Computed values

At the GLLB-SC level, ordered Mg$_{0.5}$Cd$_{0.5}$Se$_{0.75}$Te$_{0.25}$ [#5] shows a calculated E$_g$^dir of 2.851 eV.
At the evGW0@PBEsol level, Ba$_2$SnSe$_2$S$_2$ [#11] shows a calculated E$_g$^dir of 3.191 eV.
At the hybrid DFT (HSE06) level, La$_7$YO$_{12}$ [#6] shows a calculated E$_g$^dir of 4.079 eV and an optical transition energy (median) of 9.760 eV.
According to hybrid DFT (HSE06), HfV$_3$O$_6$ [#148] ((0001) plane strained biaxially by -2.4%) has a calculated E$_g$^dir of 2.519 eV, a strain energy of 12.84 meV/atom and a mean biaxial stress (tension positive) of -7.156 GPa.
At the DFT-LDA level, Mn$_3$B$_7$O$_{13}$Br [#219] (120° spin configuration) shows a calculated E$_g$^dir of 1.116 eV.
At the DFT (PBEsol) level, SrSc$_2$ZrO$_6$ [#123] shows a calculated E$_g$^dir of 1.402 eV.
According to GW (G₀W₀@r2SCAN), a 2D slab of PbFBr (in the PbFI lattice) has a calculated E$_g$^dir of 5.519 eV.
According to hybrid DFT (HSE06), ordered InP$_{0.375}$Sb$_{0.625}$ [#8] (Cm ordering, 54% unlike pairs) has a calculated E$_g$^dir of 0.325 eV.
According to hybrid DFT (HSE06), In5Ga3P4As4 [Cm] (+1.5% biaxial strain in the (010) plane) has a calculated E$_g$^dir of 0.802 eV, a strain energy of 6.004 meV/atom and a mean biaxial stress (tension positive) of 2.180 GPa.
According to M06-HF, CSe$_2$ [#64] has a calculated E$_g$^dir of 7.944 eV and an optical transition energy (median) of 9.617 eV.
According to ωB97X, ordered Cd$_{0.5}$Hg$_{0.5}$S [#160] ((10-10) plane strained biaxially by -0.75%) has a calculated E$_g$^dir of 5.438 eV.
According to r2SCAN0, Ag$_5$Se$_2$Cl [#12] ((001) plane strained biaxially by +0.8%) has a calculated E$_g$^dir of 3.226 eV.